Calculated properties

According to HSE06 + one-dimensional multiphonon theory, Mn at the Si position (Mn_Si) in zinc-blende Si0.5Ge0.5 (ordered-alloy cell, N↑ − N↓ equivalent to 4 μB with defect charge -1 and 5 μB with defect charge -2) (remark: the carrier changes its orbital on the way; other routes probably dominate; such values missed their lab check badly, and real capture can be far faster) has a direct MPE electron capture cross section at 300 K (initial charge -1) of 2.7e-21 cm², a direct MPE electron capture cross section at 150 K (initial charge -1) of 1e-23 cm², a direct MPE electron capture cross section at 450 K (initial charge -1) of 4e-20 cm², a Cn (300 K, direct multiphonon capture, defect charge q = -1 before capture) of 5.4e-14 cm³/s and a thermal activation energy of σn near 300 K, electron capture at q = -1 of 0.19 eV.